formula; space group; system; functional; substitution energy E_sub [eV]
Zn4PdBa2Ge3; C222; Cu incorporated on the Zn sublattice (Cu_Zn) (site 3 of 3), substituted fraction x = 1/12; r²SCAN; 0.38
Mn2PtNi5; Pbam; Ga substituting for Pt, 1 in 4; PBEsol; -0.49
triclinic Cd2B2O5 (cadmium pyroborate); P-1; Zn on the B site (site 1 of 2), substituted fraction x = 1/8; PBEsol; 5.25
PdSe2; Pa-3; Al substituting for Pd, 1 in 8; r²SCAN; -0.59